Simulation summary

GaGe5KNi34Zn23 (space group Cmmm); DFT (r2SCAN); formation energy per atom -0.17 eV/atom